First-principles data

chd adsorbed on Mo/Si-terminated tetragonal MoSi2(110), chd: 1,3-cyclohexadiene; rev-vdW-DF2; shortest C–Mo bond length between adsorbate and surface: 2.42 angstrom; shortest C–Si bond length between adsorbate and surface: 1.94 angstrom; shortest H–Mo bond length between adsorbate and surface: 2.11 angstrom; d_max(C-C) within the adsorbate: 1.54 angstrom; d_C–H of the adsorbed species: 1.15 angstrom
amorphous In-Zn-O with In:Zn = 1:1, O atom (bonded to 2 In and 1 Zn; 3.66 Å from the defect) at interstitial H (charge -1; as a hydroxyl; nearest metals Zn at 2.3 Å, In at 2.5 Å, Zn at 2.5 Å, Zn at 2.7 Å and In at 3.0 Å); HSE06 on r²SCAN geometries (remark: such values missed their lab check; a learned potential made the glass; it may ionize in a larger cell; metals trap two of the electrons, and in HSE06 such forms are almost never as stable as charge +1; includes a lasting rearrangement of the glass); ¹⁷O NMR quadrupolar coupling parameter C_Q: 5.79 MHz
hydroxylated β-Ga2O3(010) (5.8 terminal + 5.8 bridging OH per nm²) with adsorbed N2, adsorbed as the whole molecule, 0.73 per square nanometre; ωB97M-V//r²SCAN+rVV10 (remark: not checked against measurements); electronic adsorption energy ΔE_ads, exothermic negative: -0.20 eV
Al(OH)2(H2O)-PH2(aq), before the bond indicated by the dash is attacked; ωB97M-V/SMD//B3LYP-D4; Wiberg bond index (WBI) for the Al-P bond to the departing group: 0.81; IAO charge on the central Al atom: 1.37 e; IAO charge on the leaving P: -0.38 e; HOMO energy: -8.719 eV; LUMO level (possibly a diffuse orbital): 0.568 eV
alpha-quartz GeO2 (P3121, #152), Y substituting for Ge, q = +2, S = 3/2, approximately C1 symmetry; PBEsol on HSE06 geometries (remark: a lower, rearranged state exists; a state with opposed spins is lower; the ground state is unsure); spin population summed over all Ge atoms: -0.03 electrons; spin population summed over all O atoms: 3.05 electrons; spin population summed over all Y atoms: -0.02 electrons
Si vacancy near the SiO2/SiC (4H) interface on the polar faces, structure model 3, 3.2 Å into 4H-SiC from interface 1 (Si face, (0001), 4H-SiC/SiO2), site bonded to 4 C; TASK (remark: one site in one model; the same calculation in HSE06 missed its lab check); thermodynamic transition level ε(-1/-2) relative to the 4H-SiC valence band maximum: 1.56 eV; thermodynamic transition level ε(-2/-3) relative to the 4H-SiC valence band maximum: 2.45 eV
vapor-phase conversion of PtCl2(CO)2 and Al(C2H5)3 into Pt(C2H5)Cl(CO)2 and Al(C2H5)2Cl by exchange of ligands; ωB97X-D3(BJ); entropy change from separated reactants to the transition state on the singlet potential energy surface at 298 K and 1 bar: -206.2 J/(mol K); vibrational zero-point component of Δ‡H on the singlet PES referenced to the separated reactants: 6.4 kJ mol⁻¹
cubic BAs (F-43m), Mn on B's site; HSE06 hybrid DFT (remark: this method missed its lab check); highest thermodynamically stable charge state: 1 e; lowest stable charge state: -1 e